Crystal & Space group & Case & Functional & Remark & Result \\
\hline
activated complex in the gas-phase protolytic reaction between SiHCl3 and HBr that yields SiBrCl3 and H2 & - & singlet pathway & ωB97X-D3(BJ) & - & H–H distance of the bond being formed 0.93 angstrom; Mayer bond order of the forming H-H bond 0.42 \\
m-ZrO2 & - & pair made of Nb replacing Zr and Y replacing Zr (Nb(Zr)–Y(Zr)), ground-state configuration in each charge state & HSEsol & not checked against measurements & relaxation volume (charge state +1, electron reservoir at the VBM) 0.8 Å3; trace of the relaxation volume tensor for q = +1, E_F at the CBM 1.8 Å3 \\
a bilayer of GaSe-type GaInS2 (S-In-Ga-S from the bottom) on PtSe2 in AbC CbbC stacking & - & sites lettered from the bottom, anions in capitals, strained to a common lattice & rev-vdW-DF2 & not checked against measurements & change in electrostatic potential from the bottom vacuum to the top vacuum 326.9 mV \\
bixbyite In2O3 & Ia-3 & Hf on In's site next to a vacancy of In, charge -1, spin 1/2, on the In site with 6 O at a mean 2.18 Å and the In site with 6 O at a mean 2.19 Å, about C1 symmetry, nucleus: Hf with 6 O at 1.97 to 2.24 Å, part of the defect, 5.39 Å from the atom with the most spin & PBEsol on HSE06 geometries & this charge is never the stable one; the isotropic part lacks core polarization & A_iso(¹⁷⁷Hf) -0.35 MHz; ¹⁷⁷Hf anisotropic hyperfine parameter b (A∥ = a + 2b) 0.01 MHz \\
α-Al2O3 & R-3c & C on O's site next to Si on Al's site, charge -3, atom: Al with 5 O at 1.77 to 2.22 Å and 1 C at 1.89 Å, 1.9 Å from the defect & HSE06 ΔSCF on r2SCAN geometries & such values missed their lab check, which had only other elements & ΔBE(Al 2p) vs. defect-free bulk -2.53 eV \\
the gas-phase abstraction Cu(Me-amd) + CH3 → Cu(CH3NC(CH3)NCH2) + CH4 & - & Me-amd: N,N'-dimethylacetamidinate & transition-state theory with Eckart tunneling on ωB97M-V//ωB97X-D3(BJ) & not checked against measurements; overstated, as the saddle lies below the reactants & log10 k at 100 °C (high-pressure limit, k in cm³ molecule⁻¹ s⁻¹) -11.2; log10 k at 200 °C (high-pressure limit, k in cm³ molecule⁻¹ s⁻¹) -11.7; log10 k at 300 °C (high-pressure limit, k in cm³ molecule⁻¹ s⁻¹) -12.0; log10 k at 400 °C (high-pressure limit, k in cm³ molecule⁻¹ s⁻¹) -12.2 \\
α-cristobalite SiO2(101) with 4.9 single silanols per nm² & - & band of the O-H stretch of weakly hydrogen-bonded OH bonded to Hf and Si (one mode per cell) at the reacting site after the step Ta-O-H* + HfCl4 → Ta-O-HfCl3* + HCl (earlier: TaCl5 binds at O-H and loses Cl as HCl, then H2O replaces the grafted group's Cl with OH, releasing HCl (four times)), 1.6 nm² cell & r2SCAN+rVV10 & not checked against measurements; the product may have lower forms & surface-normal component of the infrared intensity per cell 62 km/mol \\
AlN(10-10), with one NH2 on each top Al and one H on each top N, after adsorbing 6.5 HF per nm² & - & removal of one surface atom as AlF3(g), 0.93 nm² cell & r2SCAN+rVV10 & not checked against measurements; an upper bound & removal energy at the easiest site found, with any ligands taken from the surface 4.79 eV \\
hydroxylated m-HfO2(-111) with 2.3 terminal and 2.3 bridging OH groups per nm² & - & band of the rock of CH3 bonded to Al and Hf (mixed with the rock of CH3 bonded to Al; 2 modes per cell) at the reacting site after the step O-H* + AlMe3 → O-AlMe2* + CH4, simulation cell of 1.3 nm² & rev-vdW-DF2 & not checked against measurements; the product may have lower forms & surface-normal component of the infrared intensity per cell 2.3 km/mol \\
C & Fd-3m & Mg on C's site next to interstitial H, charge +1, spin 1, about C3v symmetry, nucleus: C with 4 C at 1.52 to 1.55 Å, 2.28 Å from the atom with the most spin, mean of 6 alike & DD-PBE0 on HSE06 geometries & - & isotropic ¹³C hyperfine coupling constant 12.9 MHz; dipolar part of the ¹³C hyperfine interaction, (A∥ − A_iso)/2 2.76 MHz; ∫(ρ↑ − ρ↓) dV over the atom's Voronoi cell 0.039 electrons \\
adsorbate-free Co(0001) & - & surface Co atom (bonded to 9 Co, and to B and Cl of the adsorbate; 0.1 Å above the adsorbate-free surface's top heavy atom; one of 3 alike) beside intact adsorbed BCl3, surface concentration Γ = 1.19 nm⁻² & r2SCAN+rVV10 & at best metastable, as a reacted form is lower & d_min(Co–Co) 2.44 angstrom; max. Co-Co bond distance 2.50 angstrom; d(Co–B_ads) 2.23 angstrom; d(Co–Cl_ads) 2.39 angstrom \\
SiH2I/IrSi(011) (b < a < c setting, Si-terminated) with 7.6 Si/nm² preadsorbed & - & A = 1.57 nm² & rev-vdW-DF2 & - & shortest Si(adsorbate)–Si(surface) bond length 2.33 angstrom; adsorbate Si–H bond length 1.49 angstrom; adsorbate Si–I bond length 2.51 angstrom \\
a-Ga-Zn-O (cation ratio Ga:Zn = 2:1) & - & O atom (bonded to 2 Ga and 1 Zn; 3.85 Å from the defect) at an O vacancy (charge +2; the missing O was bonded to 2 Ga and 1 Zn; nearest metals Ga at 1.9 Å, Ga at 2.2 Å, Zn at 2.5 Å, Ga at 3.4 Å and Ga at 3.5 Å) & LAK on r2SCAN geometries & such values missed their lab check; a learned potential made the glass & NQCC C_Q for ¹⁷O 4.85 MHz \\
a-Ga-Zn-O (cation ratio Ga:Zn = 1:1) & - & Zn atom (bonded to 4 O; 3.20 Å from the defect) at an O vacancy with one H 2.2 Å away (charge -1; as H on metal; the missing O was bonded to 2 Ga and 2 Zn; the metals nearest to the vacant site are Ga at 1.4 Å, Ga at 1.6 Å, Zn at 2.1 Å, Zn at 2.6 Å and Zn at 2.7 Å) & r2SCAN meta-GGA & such values missed their lab check; a learned potential made the glass; metals trap two of the electrons & nuclear quadrupole coupling constant C_Q of ⁶⁷Zn -12.7 MHz; electric field gradient asymmetry parameter 0.09 \\
a-Ga-Zn-O (cation ratio Ga:Zn = 5:1) & - & Ga atom (bonded to 4 O; 3.86 Å from the defect) at an O vacancy with one H 4.0 Å away (charge +1; as H on metal; the missing O was bonded to 3 Ga; the metals nearest to the vacant site are Ga at 1.7 Å, Ga at 2.1 Å, Ga at 2.4 Å, Ga at 3.0 Å and Ga at 3.4 Å) & r2SCAN meta-GGA & such values missed their lab check; a learned potential made the glass; includes a lasting rearrangement of the glass; the sign means little, as η is near 1 & ⁷¹Ga quadrupole coupling C_Q (eQV_zz/h) -18.7 MHz; electric field gradient asymmetry parameter 0.93 \\
underdense amorphous InGaZnO4 of density 5.53 g/cm³ & - & Zn atom (bonded to 5 O; 3.84 Å from the defect) at two interstitial H from a split H2 (charge 0; as one H on metal and a hydroxyl; the metals nearest to either H are Zn at 1.6 Å, Ga at 2.4 Å, Zn at 2.5 Å, Ga at 2.6 Å and Zn at 2.7 Å) & r2SCAN meta-GGA & such values missed their lab check; a learned potential made the glass & nuclear quadrupole coupling constant C_Q of ⁶⁷Zn -20.6 MHz; electric field gradient asymmetry parameter 0.30 \\
4H-SiC & P6_3mc & pair made of a missing Si atom and the F interstitial (v(Si)–F(i)), ground-state configuration in each charge state & HSE06 hybrid DFT & the spin is unsure; not checked against measurements & ΔE_f (q = 0) at a hydrostatic volume change ΔV/V_0 = -1.5% 160 meV; ΔE_f (q = 0) at a hydrostatic volume change ΔV/V_0 = +1.5% -164 meV; strain-induced shift in formation energy under -2% in-plane biaxial strain on (001), charge state q = 0 248 meV; strain-induced shift in formation energy under +2% in-plane biaxial strain on (001), charge state q = 0 -391 meV; ΔE_form (-1% strain, uniaxial stress ∥ [100], q = 0, most stable orientation) 64 meV; ΔE_form (+1% strain, uniaxial stress ∥ [100], q = 0, most stable orientation) -80 meV \\
an O vacancy with added N near the interface of Al2O3 on cation-terminated In0.5Ga0.5As(001) & - & 0.1 Å into the In0.5Ga0.5As from interface 1, the upper cation-terminated (001) face of In0.5Ga0.5As against Al2O3 & TASK & one site in one model; shallow levels aren't counted; includes a wider rearrangement of the stack & stable defect charge at E_F − E_V = 0, with E_V that of In0.5Ga0.5As 1 e; stable charge state at the CBM of In0.5Ga0.5As -1 e \\
β-Si3N4(0001) (NH2: 6.0/nm², NH: 6.0/nm²) & - & reaction N-H* + Si(OMe)4 → N-Si(OMe)3* + MeOH (first ligand exchange), simulation cell of area 1.50 nm² & HSE06-D3(BJ)//r2SCAN+rVV10 & - & lowest unoccupied orbital energy of the slab on the vacuum scale after the step, once any gaseous product has left -0.79 eV \\
a single Au adatom on Cu(110) under 3% of biaxial tension & - & - & transition-state theory on r2SCAN+rVV10 & not checked against measurements & per-path rate constant for hopping in the direction with the second-lowest barrier at 25 °C 1.9e-08 s⁻¹; per-path rate constant for hopping in the direction with the second-lowest barrier at 100 °C 0.00020 s⁻¹; per-path rate constant for hopping in the direction with the second-lowest barrier at 250 °C 7.6 s⁻¹; per-path rate constant for hopping in the direction with the second-lowest barrier at 400 °C 2600 s⁻¹ \\
atomic O adsorbed on Si-terminated tetragonal WSi2(112) precovered with 12.1 O per nm² & - & 1.24 nm² cell & rev-vdW-DF2 & the surface itself rearranges; the layer rearranges into a higher form than its reference, and a lower one may exist; may include a further rebuilding of the surface & smallest bond length between O of the adsorbate and Si of the surface 1.69 angstrom; smallest bond length between O of the adsorbate and W of the surface 1.94 angstrom \\
a-In-Ga-O (cation ratio In:Ga = 3:1) & - & O atom (bonded to 2 In and 1 Ga; 2.75 Å from the defect) at interstitial H (charge +1; as a hydroxyl; nearest metals Ga at 2.2 Å, In at 2.6 Å, In at 3.0 Å, Ga at 3.1 Å and In at 3.2 Å) & r2SCAN meta-GGA & such values missed their lab check; a learned potential made the glass & NQCC C_Q for ¹⁷O 5.06 MHz; electric field gradient asymmetry parameter 0.06 \\
the reaction CH3NH* → CH2NH* + H* on Al/Cu-terminated η2-CuAl(001) (axes b < c < a) & - & - & harmonic transition-state theory on r2SCAN+rVV10//rev-vdW-DF2 & the same calculation in rev-vdW-DF2 missed its lab check on barriers; the saddle is mainly another motion than the bond's breaking & log10 of the rate constant of the forward reaction in s⁻¹ at 200 °C 0.1; log10 of the rate constant of the forward reaction in s⁻¹ at 300 °C 2.4; log10 of the rate constant of the forward reaction in s⁻¹ at 400 °C 4.0; common logarithm of the rate constant of the back reaction in s⁻¹ per site, at 300 °C and unit coverages 5.7 \\
diamond-cubic Ge & - & Ag on a lattice site (Ag(Ge)), at the measured lattice, charge -2, spin 1/2, about Cs symmetry, nucleus: Ge with 4 Ge at 2.43 to 2.46 Å, 6.17 Å from the atom with the most spin & PBEsol on HSE06 geometries & probably depends on the cell's size; sensitive to the k-mesh; the isotropic part lacks core polarization & ⁷³Ge Fermi contact hyperfine interaction -4.64 MHz; anisotropic ⁷³Ge hyperfine coupling constant b (A∥ = a + 2b) -0.80 MHz \\
amorphous In-Ga-Zn oxide (In:Ga:Zn = 1:2:1) & - & In atom (bonded to 4 O; to 5 O without the defect; 2.23 Å from the defect) at an O vacancy (charge 0; the missing O was bonded to 2 In and 1 Ga; nearest metals Zn at 1.5 Å, Ga at 1.8 Å, In at 2.2 Å, In at 2.4 Å and In at 3.7 Å) & HSE06 on r2SCAN geometries & such values missed their lab check, which had only other elements; a learned potential made the glass & nuclear quadrupole interaction constant C_Q(¹¹⁵In) -271 MHz \\
OH-covered a-Ta2O5 with 4.7 OH sites per nm² & - & reaction O-TaCl4* + H2O → O-TaCl3(OH)* + HCl (co-reactant's ligand exchange; following O-H* + TaCl5 → O-TaCl4* + HCl; the grafted Ta is bonded to one O of the surface; one surface proton has also moved), simulation cell of area 1.27 nm² & r2SCAN+rVV10 & one patch of a glass that a learned potential made; the reference surface relaxed to a lower form & ΔZPE (adsorbed reactants → transition state) -0.05 eV; ΔZPE (separated reactants → transition state) 0.06 eV; vibrational zero-point contribution to the adsorption energy ΔE_ads in the pre-reaction complex 0.11 eV; ZPE correction to the reaction energy from separated reactants to separated products -0.08 eV \\
the gas-phase ligand exchange NbHF4 + AlH3 → NbH2F3 + AlH2F & - & - & r2SCAN-D4//ωB97X-D3(BJ) & not checked against measurements & molar reaction enthalpy Δ_rH at T = 298 K -6.9 kJ mol⁻¹ \\
sinoite (Si2N2O) & - & pair made of a N antisite on the O site and an O antisite on the N site (N(O)–O(N)), ground-state configuration in each charge state & r2SCAN meta-GGA & not checked against measurements & relaxation volume (charge state +1, electron reservoir at the VBM) -1.8 Å3; trace of the relaxation volume tensor for q = +1, E_F at the CBM 8.8 Å3 \\
bilayer of GaSe-type GaInS2 (S-Ga-In-S from the bottom) on ZrS2 in AbC BaaB stacking & - & anion positions in capital letters, lowest plane first, strained to remove the lattice mismatch & rev-vdW-DF2 with spin-orbit coupling & not checked against measurements & valence band edge E_v relative to the upper vacuum level (at fractional position 0.21 along the line from Γ to K) -6.697 eV; projected weight of the highest-energy valence band state on layer 1 from the bottom 16 %; projected weight of the highest-energy valence band state on layer 2 from the bottom 84 %; CBM energy at the M point referenced to the top-surface vacuum level -5.855 eV; layer 1 character of the conduction-band minimum (bottom layer = 1) 99 %; layer 2 character of the conduction-band minimum (bottom layer = 1) 1 % \\
selenium-substituted monoclinic HfO2, space group P21/c, with Se on 3.12% of anion sites & - & Hf32O62Se2 supercell, cell shape and volume relaxed to zero stress & r2SCAN+rVV10 & - & average Bader charge per Hf atom 2.70 e; average Bader charge per O atom -1.36 e; average Bader charge per Se atom -1.06 e \\
InAl3As4 & P-43m & Pd on In's site, an ordered alloy & r2SCAN with HSE06 band edges & less sure for a partly filled d or f shell; a charge may not be stable; an unsure finite-size correction & transition level ε(2-/3-) measured from the VBM 2.12 eV; transition level ε(2-/3-) measured down from the CBM 0.03 eV \\
TiSi2 & Cmcm & free-standing 4.96 nm thick (010) film, 36 atomic layers, both faces Si-terminated and cut 1.99 Å above the next Ti layer, 300 K, current along [100] & PBEsol on rescaled r2SCAN geometries & not checked against measurements & conductance per unit width in the ballistic limit (Fermi energy shifted by -0.2 eV) 26.7 G₀/nm; conductance per unit width in the ballistic limit (Fermi energy shifted by -0.1 eV) 26.1 G₀/nm; conductance per unit width in the ballistic limit (Fermi energy shifted by +0.1 eV) 22.5 G₀/nm; conductance per unit width in the ballistic limit (Fermi energy shifted by +0.2 eV) 22.2 G₀/nm \\